Calculated properties

Task: estimate the PBE result for ordered ZnSe0.5Te0.5 (P3m1).
Answer: compression modulus 48 GPa